First-principles data

half-Heusler YPtBi, substitutional Si on the Bi site (Si(Bi)), 1 in 8; SCAN (remark: doubtful: it includes the strain energy of another functional's geometry); substitution energy 0.61 eV
bcc Fe in Im-3m, #229, Mo at a substitutional site (Mo(Fe)), 1 in 32; SevenNet-l3i5 (machine-learned potential); substitution energy 0.55 eV
SrMnCoAs₂ in I-4m2, #119, substitutional Fe on the Mn site (Fe(Mn)), 1 in 5; SevenNet-0 (machine-learned potential); substitution energy -0.01 eV
Ga2AlN3 in P3m1, S substituting for N (next to 4 Ga), under +4.5% of biaxial strain in the (0001) plane ({111} on the underlying cubic axes), 1 in 12; PBE (remark: doubtful: it includes the strain energy of another functional's geometry); substitution energy 1.59 eV
GaAlO3, Hg substituting for Ga in a sheet, 1 in 7; MACE-MPA-0 (machine-learned potential); substitution energy 4.00 eV
Mg₃ZnO₄ in C2/m, #12, substitutional Au on the Zn site (Au(Zn)), 1 in 4; PBEsol; substitution energy 4.79 eV
InAlPAs in R3m, #160, substitutional Zn on the In site (Zn(In)), 1 in 7; revTPSS (remark: doubtful: it includes the strain energy of another functional's geometry); substitution energy 0.74 eV
Sb₄Se₃Te₃ in P-1, #2, substitutional Si on the Sb site (Si(Sb)) (site 2 of 2), 1 in 12; LDA (remark: doubtful: it includes the strain energy of another functional's geometry); substitution energy 0.60 eV
fcc NbH₂, substitutional F on the H site (F(H)), 1 in 16; PBE; substitution energy -1.31 eV
Hf₃ZrO₈ in Amm2, #38, substitutional Nb on the Hf site (Nb(Hf)) (site 1 of 2), 1 in 6; PET-OMat-S (machine-learned potential); substitution energy 3.87 eV
MoVS4 in P-6m2, Fe substituting for V, 1 in 4; LDA (remark: doubtful: it includes the strain energy of another functional's geometry); substitution energy 1.08 eV
Ta₆SnPb in Pm-3, #200, substitutional In on the Pb site (In(Pb)), 1 in 4; PBEsol; substitution energy -0.46 eV